Computed values

At the r2SCAN level, a (100) slab of monoclinic Pb4 Se5 Sn1 (No. 12) (film thickness 18.6 Å) shows an electron affinity of 3.8 eV. At the PBEsol level, a (100) slab of orthorhombic Cd4 Hg1 S1 Se4 (No. 44) (film thickness 8.6 Å) shows an electron affinity of 4.5 eV. At the r2SCAN level, a two-dimensional (2D) nanosheet of trigonal Hf2 S3 Se3 Zr1 (No. 157) (2-layer slab) (remark: doubtful) shows an electron affinity of 5.1 eV. At the LDA level, the (010) surface of Ga2AlPAs2 (Imm2) (17.8 Å film) shows an electron affinity of 4.5 eV. According to PBEsol, a (110)-oriented slab of K2 Li2 Sn1 Te4 (thickness: approx. 9 Å, indexing: ordered cell, substitution: S for outermost Te) has an electron affinity of 3.8 eV. According to rVV10, a two-dimensional (2D) nanosheet of rhombohedral Hf1 S8 Zr3 (No. 166) (number of layers: 1) has an electron affinity of 5.3 eV. At the rev-vdW-DF2 level, a (010) slab of orthorhombic As1 In2 P1 (No. 31) (film thickness 17.0 Å) shows an electron affinity of 4.4 eV. At the r2SCAN+D3(BJ) level, a (11-20) slab of hexagonal Al1 As1 Ca1 O1 (No. 186) (film thickness 9.7 Å) shows an electron affinity of 2.3 eV. According to AM05, the (010) surface of Cs2Ge3Te5 (C2/m) (4.3 Å film) has an electron affinity of 3.3 eV. At the r2SCAN level, a (100) slab of monoclinic Co1 O4 V1 (No. 12) (film thickness 5.5 Å) shows an electron affinity of 6.7 eV. At the r2SCAN level, a two-dimensional (2D) nanosheet of monoclinic Cd1 Cl6 V2 (No. 12) (number of layers: 1) (remark: not the ground state) shows an electron affinity of 3.1 eV. At the BEEF-vdW level, iodine on the bromine site (I_Br) (next to 3 Mn) in a sheet of Br6 Mn2 Pb1 (1/18 substitution) shows an electron affinity of 4.6 eV. At the PBEsol level, a two-dimensional (2D) nanosheet of S1 Sb4 Te5 (remark: doubtful) shows an electron affinity of 4.2 eV. At the SG4 level, a (001) slab of orthorhombic In2 O5 Sn1 (No. 63) (film thickness 15.7 Å) shows an electron affinity of 4.9 eV. At the HSE06 level, the (100) surface of Al2BP3 (Imm2) (5.4 Å film) shows an electron affinity of 5.0 eV. According to PBEsol, a (11-20) slab of trigonal Ga1 N2 Y1 (No. 156) (film thickness 5.3 Å) has an electron affinity of 2.7 eV. At the PBEsol level, the (11-20) surface of Sc2PBi (P63/mmc) (3.8 Å film) shows an electron affinity of 4.6 eV. At the sX-LDA level, the (110) surface of Fr2NaAlCl6 (Fm-3m) (14.6 Å film) shows an electron affinity of 3.0 eV. At the HSE06 level, the (101) surface of ThCr2Si2-type RbCo2Se2 (I4/mmm) (11.0 Å film) (remark: doubtful) shows an electron affinity of 3.9 eV. At the mBEEF level, a sheet of Hf2ZrS4Se2 shows an electron affinity of 5.2 eV. According to r2SCAN, a (111)-oriented slab of Mg8 Si1 Sn3 (roughly 12 Å in thickness, outermost Mg sites occupied by Zn) has an electron affinity of 4.4 eV. According to LDA, the (001) surface of RbAgS3 (C2/c) (7.0 Å film) has an electron affinity of 2.6 eV. According to r2SCAN, a (001) slab of monoclinic O4 Ti1 V1 (No. 12) (film thickness 12.3 Å) has an electron affinity of 5.8 eV. According to HSE06, a (100) slab of monoclinic Al2 Ge1 Mg1 O6 (No. 15) (film thickness 7.9 Å) has an electron affinity of 3.6 eV. At the rev-vdW-DF2 level, a (11-20) slab of rhombohedral Al2 As5 B2 Ga1 (No. 160) (film thickness 3.8 Å) shows an electron affinity of 4.2 eV. According to PBEsol, a (11-20) slab of hexagonal As1 P1 Sc2 (No. 194) (film thickness 3.8 Å) has an electron affinity of 4.4 eV. At the r2SCAN level, the (101) surface of RbSrSb (P4/nmm) (9.3 Å film) shows an electron affinity of 1.5 eV. At the PBEsol level, a (010) slab of monoclinic Ga1 In1 Te3 (No. 9) (film thickness 19.2 Å) shows an electron affinity of 4.3 eV. At the PBEsol level, a (010) slab of monoclinic Be2 Te3 Zn1 (No. 9) (film thickness 18.3 Å) shows an electron affinity of 3.5 eV. According to HSE03, a sheet of Mn2CoO6 (P-31m) (1 layer) has an electron affinity of 6.9 eV. According to HSEsol, a two-dimensional (2D) nanosheet of rhombohedral Mg1 Te1 (No. 166) (number of layers: 1) has an electron affinity of 2.9 eV. At the HSE06 level, the (11-20) surface of SnZrBr6 (R-3) (17.1 Å film) shows an electron affinity of 4.7 eV.